Simulation summary

According to r²SCAN+SOC, the (001) Ta4WC5 surface (I4/mmm, No. 139) (film thickness 11.0 Å) has a density of states within about 0.2 eV of the Fermi energy of 0.330 states/eV per atom.
According to HSE06 hybrid DFT, CsBrF6 (R-3, No. 148) has a conduction-band effective mass of 2.85 m_e.
According to r2SCAN meta-GGA, a neutral P vacancy (site 2 of 2) in MgP2 (Pna21) (48-atom cell, Mg-rich) has a formation enthalpy of 1.82 eV.
At the DFT (PBEsol) level, the (110) TaW2Mo surface (F-43m, No. 216) (film thickness 4.5 Å) shows a surface energy γ of 3.22 J m-2.
According to r2SCAN meta-GGA, a neutral Ni-on-Pd antisite in MnFePdNi (Cm) (32-atom cell, from the pure elements) (remark: doubtful) has a formation enthalpy of 0.39 eV.
At the r2SCAN meta-GGA level, the (10-10) surface of NiAs-type NbS (P63/mmc) (8.5 Å film) shows a density of states within about 0.2 eV of the Fermi energy of 0.558 states/eV per atom.
According to r²SCAN+SOC, the (001) La2Au surface (Pnma, No. 62) (film thickness 4.7 Å) has a work function φ of 2.52 eV.
At the EAM (force field) level, FePd4Ni7 (P2/m, No. 10) shows an aggregate shear-wave velocity VS of 2.216 km/s and a Debye temperature (elastic) of 319.9 K.
At the DFT (PBEsol) level, AgCuAlGaSe4 (Pm, No. 6) shows a K0 of 65 GPa.
At the r2SCAN meta-GGA level, a neutral Zn interstitial in SrZn3Sb3 (R-3) (28-atom cell) shows a density of states within about 0.4 eV of the Fermi energy of 0.227 states/eV per atom.
According to HSE06 hybrid DFT, B4 MgSe has a calculated max. energy gap near EF of 3.615 eV and a calculated energy gap between occupied and unoccupied states of 3.615 eV. Experiment gives MgSe (zincblende, F-43m) a band gap of 4.0 eV.
According to r²SCAN+SOC, the (010) IrIn surface (C2/m, No. 12) (film thickness 8.9 Å) (remark: doubtful: it includes the strain energy of another functional's geometry) has a surface energy γ of 1.30 J m-2.
At the DFT (PBEsol) level, LaCrAs2 (R-3m) shows a minimum optical phonon frequency ω_min at the Γ point (imaginary modes negative) of 127.8 cm⁻¹.
At the r2SCAN meta-GGA level, the (100) Ti2VC3 surface (I4/mmm, No. 139) (film thickness 7.5 Å) shows a surface energy γ of 3.54 J m-2.
At the DFT (PBEsol) level, the (101) RbCo2Se2 surface (I4/mmm, No. 139) (film thickness 7.4 Å) shows a density of states within about 0.2 eV of the Fermi energy of 0.820 states/eV per atom and a largest on-site spin moment of 0.000 μ_B.
At the r2SCAN meta-GGA level, Ga2Si2O7 (C2/m, No. 12) shows a lattice parameter a of 6.263 angstrom, a lattice constant b of 8.101 angstrom and a length of lattice vector c of 4.669 angstrom.